Computed values

Task: estimate the DFT (PBE) result for a (0001)-oriented surface of 4H-germanium (H-terminated 13.3 Å slab) (remark: doubtful: the gap is so narrow that the bands may be crossed or inverted).
Answer: calculated band gap Eg 0.1 eV

Task: estimate the DFT (PBEsol) result for N replacing C in AlZr2C MAX phase (1-in-8 replacement).
Answer: unit-cell parameter a 3.285 angstrom, length of lattice vector c 14.47 angstrom, mean distance between the dopant and its 6 nearest neighbours 2.261 angstrom and change in average atomic volume -0.723 %